Within r2SCAN+rVV10, the etch step (*CH2)SiF(CH3)2 + HF(g) + NH3(g) → *CH3 + NH3(g) + SiF2(CH3)2(g) (HF breaking the last Si-C back bond, with NH3 as the proton's relay) on OH-terminated SiO$_{2}$(101) (α-cristobalite, single silanols, 4.9 OH nm⁻²) (simulation cell of 1.63 nm²) (remark: not checked against measurements; a proton is already shared or passed in the adsorbed state) is found to have a co-adsorption energy of both molecules before reaction (negative if bound) of -1.65 eV.